Simulation summary

| Compound | Symmetry | Case | Theory | Remark | Result |
|---|---|---|---|---|---|
| SnAu2Sb | R-3m, no. 166 | -1.5% isotropic strain within the (11-20) plane | r²SCAN | without LO-TO splitting | highest phonon wavenumber at q = 0 (without LO–TO splitting) 131 1/cm |
| SnPtRhSc | I-4m2, no. 119 | - | PBEsol | - | Debye temperature from elastic wave velocities 305.1 K |
| gray selenium | - | - | PET-MAD-S 1.6+D3(BJ) (machine-learned potential) | - | softest optical mode frequency at q = 0 (negative if unstable) 94.97 1/cm |
| nickel indium sulfide (NiIn2S4) | C2/m, no. 12 | - | BEEF-vdW | - | magnetic moment per atom 0.00 μB per atom |
| Ti2RuHfN2 | Pm, no. 6 | - | PET-MAD-S 1.6 (machine-learned potential) | - | average volume per atom 12.5 A^3/atom |
| AgCo4Nb | F-43m, no. 216 | - | rMS-RPBEl | - | electronic DOS in a window of about ±0.2 eV centered on the Fermi energy 1.095 states/eV per atom; spin polarization near the Fermi level -50.40 %; largest atomic spin magnetic moment 1.423 μB |
| InNaK2F6 | I4/m, no. 87 | at the lattice parameters of Rb2NaInF6 | PBEsol | without LO-TO splitting | highest phonon wavenumber at q = 0 (without LO–TO splitting) 478 1/cm |
| CuFr5O2Po | P4/mmm, no. 123 | +1.5% axial strain along [110] at fixed cross-section | HSE06 | - | calculated energy gap 1.28 eV |